clean Ru(0001), reaction [C6H17N2Si]* + Ru(acac)3 → acac* + [C6H17N2Si]Ru(acac)2* (Ru(acac)3 = tris(acetylacetonato)ruthenium) at a full inhibitor layer of bis(dimethylamino)dimethylsilane (bound by SiMe2(NMe2)2 → SiC6H17N2* + ½ H2; 1.9 per nm²), 1.57 nm² slab cell, gas phase at 10 Pa | transition-state theory on optB88-vdW//r2SCAN+rVV10 (remark: not checked against measurements; from a constrained structure, not a true saddle; the final products' energy is unknown; with estimated vibrations) | log10(net TOF / s⁻¹) at 150 °C, without competing reactions: -31.4 | log10(net TOF / s⁻¹) at 250 °C, without competing reactions: -26.5 | log10(net TOF / s⁻¹) at 350 °C, without competing reactions: -23.4